First-principles data

compound & system & functional & height gained by the nitrogen atom after 5.28 fs [Å] & height gained by the nitrogen atom after 11.43 fs [Å] & height gained by the nitrogen atom after 18.12 fs [Å] & height gained by the nitrogen atom after 30 fs [Å] & height gained by the nitrogen atom after 46.42 fs [Å] & height gained by the nitrogen atom after 68.87 fs [Å] \\
\hline
(100)-oriented molybdenum with 2.5 × 10¹⁴ nitrogen atoms/cm² added to its bare surface & recoil ejection of N from the surface, PKA: outermost N with 5 N–Mo bonds to the surface, E$_{PKA}$ = 7.974 eV, direction: outward normal, cell: 0.79 nm², temperature: 0 K, one trajectory & r2SCAN molecular dynamics & 0.54 & 1.07 & 1.50 & 2.02 & 2.52 & 3.06 \\